Calculated properties

amorphous HfO2 with 6.7 OH/nm², reaction [C4H9S]* + Ru(EtCp)2 → EtCp* + [C4H9S]Ru(EtCp) (Ru(EtCp)2 = bis(ethylcyclopentadienyl)ruthenium) at a full inhibitor layer of butanethiol (bound by BuSH + OH* → C4H9S* + H2O; 3.3 per nm²), less one molecule per cell,, slab cell with a surface area of 1.19 nm²
functional: r2SCAN+rVV10
remark: not checked against measurements; a lower path may exist; from a constrained structure, not a true saddle; one patch of a glass that a learned potential made; the constraint may raise the top; the true top may be higher
TS energy relative to separated reactants: 2.85 eV
surface reaction barrier starting from the adsorbed state: 3.91 eV

bare Ru(0001) slab, reaction HfCp(NMe2)3 → C11H22HfN3* + H* (by C-H scission; HfCp(NMe2)3 = (cyclopentadienyl)tris(dimethylamido)hafnium) at a full inhibitor layer of HCOOH (bound by HCOOH → CHO2* + ½ H2; 7.6 per nm²), slab cell with a surface area of 1.57 nm²
functional: rev-vdW-DF2//r2SCAN+rVV10
remark: not checked against measurements; an unconfirmed saddle; the inhibitors move aside, over an unknown barrier
TS energy relative to separated reactants: 0.32 eV
surface reaction barrier starting from the adsorbed state: 1.23 eV
ΔE‡ shift of the TS level by the inhibitor (inhibited − uninhibited, best site on each): 2.65 eV

amorphous SiO2 with 4.1 OH per nm², reaction O-H* + Ru(EtCp)2 → O-Ru(EtCp)* + EtCpH (Ru(EtCp)2 = bis(ethylcyclopentadienyl)ruthenium) at a full inhibitor layer of butanoic acid (bound by nPrCOOH + OH* → C4H7O2* + H2O; 3.4 per nm²), less one molecule per cell,, 1.45 nm² cell
functional: rev-vdW-DF2//r2SCAN+rVV10
remark: not checked against measurements; an unconfirmed saddle; one patch of a glass that a learned potential made; the slab has a lower form
TS energy relative to separated reactants: 1.21 eV
surface reaction barrier starting from the adsorbed state: 1.92 eV

bare TiN(100), reaction [C4H9S]* + Ru(tmm)(CO)3 → [C4H9S]Ru(tmm)(CO)2* + CO (Ru(tmm)(CO)3 = tricarbonyl(trimethylenemethane)ruthenium) at a full inhibitor layer of butanethiol (bound by BuSH → C4H9S* + ½ H2; 5.6 per nm²), 1.78 nm² cell
functional: r2SCAN+rVV10
remark: not checked against measurements; from a constrained structure, not a true saddle; the reference layer relaxed to a lower form
TS energy relative to separated reactants: 4.77 eV

bare Cu(111) slab, reaction Hf(NMe2)4 → Hf(NMe2)3* + NMe2* (Hf(NMe2)4 = tetrakis(dimethylamido)hafnium) at a full inhibitor layer of hexanethiol (bound by HexSH → C6H13S* + ½ H2; 6.1 per nm²), slab cell with a surface area of 1.48 nm²
functional: r2SCAN+rVV10
remark: not checked against measurements; a surface atom is drawn up, over an unknown barrier; from a constrained structure, not a true saddle; its electronic state is in doubt
TS energy relative to separated reactants: 3.55 eV
surface reaction barrier starting from the adsorbed state: 4.03 eV

bare W(110) slab, reaction Hf(NMe2)4 → C8H23HfN4* + H* (by C-H scission; Hf(NMe2)4 = tetrakis(dimethylamido)hafnium) at a full inhibitor layer of pyrrole (bound by pyrrole → C4H4N* + ½ H2; 4.7 per nm²), slab cell with a surface area of 1.48 nm²
functional: rev-vdW-DF2//r2SCAN+rVV10
remark: not checked against measurements; an unconfirmed saddle
TS energy relative to separated reactants: 1.12 eV
surface reaction barrier starting from the adsorbed state: 2.03 eV
ΔE‡ shift of the TS level by the inhibitor (inhibited − uninhibited, best site on each): 4.16 eV

B/P co-doped amorphous silica (3 B and 2 P per 14 Si, Si28B6P4O75 supercell), reaction B-O + NH3 → B-NH2 + H-O of one molecule with one B-O bond, attack on B in one BO3 unit, breaking a representative 1.36 Å bond to the O that bridges 1 B and 1 Si at 127°
functional: rev-vdW-DF2 on r2SCAN+rVV10 geometries
remark: barely checked against measurements; the glass is a bond-switching model; probably about 0.2 eV too low, to judge by coupled cluster on molecules
transition state energy E_TS (referenced to the free gas and pristine glass): 0.93 eV
reaction barrier measured from the molecule's most stable state beside the bond: 1.67 eV

amorphous Al2O3 with 7.2 OH/nm², reaction O-H* + Mo(NtBu)2(NMe2)2 → O-Mo(NtBu)2(NMe2)* + HNMe2 (Mo(NtBu)2(NMe2)2 = bis(tert-butylimido)bis(dimethylamido)molybdenum) at a full inhibitor layer of aniline (bound by aniline + OH* → C6H6N* + H2O; 4.5 per nm²), less one molecule per cell,, slab cell with a surface area of 1.11 nm²
functional: rev-vdW-DF2//r2SCAN+rVV10
remark: not checked against measurements; from a constrained structure, not a true saddle; one patch of a glass that a learned potential made; the slab has a lower form
TS energy relative to separated reactants: 5.56 eV
ΔE‡ shift of the TS level by the inhibitor (inhibited − uninhibited, best site on each): 6.45 eV

amorphous Si3N4 film surface with NH2 and NH site densities of 4.3 and 4.3 nm⁻², respectively, reaction N-H* + Ru(EtCp)2 → N-Ru(EtCp)* + EtCpH (Ru(EtCp)2 = bis(ethylcyclopentadienyl)ruthenium) at a full inhibitor layer of hexafluoroacetylacetone (enol) (bound by Hhfac + NH2* → C5HO2F6* + NH3; 1.7 per nm²), slab cell with a surface area of 1.16 nm²
functional: r2SCAN+rVV10
remark: not checked against measurements; its edge-sharing tetrahedra may be unusually reactive; one patch of a glass that a learned potential made; the slab has a lower form
TS energy relative to separated reactants: 2.53 eV
surface reaction barrier starting from the adsorbed state: 3.25 eV
ΔE‡ shift of the TS level by the inhibitor (inhibited − uninhibited, best site on each): 0.92 eV
ΔE, separated reactants → adsorbed products: 1.96 eV
reaction energy between isolated reactants and isolated products: 3.39 eV

bare Mo(110) slab, reaction HfCl4 → HfCl3* + Cl* at a full inhibitor layer of aniline (bound by aniline → C6H6N* + ½ H2; 2.6 per nm²), less one molecule per cell,, slab cell with a surface area of 1.54 nm²
functional: rev-vdW-DF2//r2SCAN+rVV10
remark: not checked against measurements
TS energy relative to separated reactants: -2.28 eV
surface reaction barrier starting from the adsorbed state: 0.24 eV
ΔE‡ shift of the TS level by the inhibitor (inhibited − uninhibited, best site on each): 0.56 eV
ΔE, separated reactants → adsorbed products: -2.57 eV